Simulation summary

* rhombohedral indium aluminum nitride (In₅AlN₆) (space group R3, rhombohedral), under biaxial strain of -3.6% in the (0001) plane: HSE06@PBE theoretical smallest direct gap 1.058 eV
* trigonal Si₃C₂Sn (space group P3m1, trigonal), under biaxial strain of +2.4% in the (0001) plane: PBE lattice constant a 3.596 Å, lattice constant c 8.945 Å, density 3.763 g/cm³, mean distance to the nearest neighbour 2.014 Å, shortest distance from Sn to its first shell of neighbours 2.239 Å, longest distance from Sn to its first shell of neighbours 2.239 Å
* rhombohedral titanium ruthenium aluminum carbide (Ti₅RuAlC₃) (space group R3m, rhombohedral), +3% uniaxial deformation along [0001], cell otherwise fixed: LDA density of states within about 0.2 eV of the Fermi level 0.462 states/eV per atom, energy relative to the unstrained cell 11.64 meV/atom, uniaxial stress, positive in tension 9.764 GPa
* InGaSe2, sheet, +0.75% biaxial strain in its plane: LAK energy relative to the unstrained cell 0.856 meV/atom, mean in-plane stress, positive in tension 0.583 N/m